First-principles data

Cmcm Y3Ge4(001) on P63/mmc C(0001) was studied in r2SCAN+rVV10, where its W_sep equals 0.589 J/m², its d_min (film–substrate) equals 2.83 Å and its contact potential V_c equals -1.14 eV.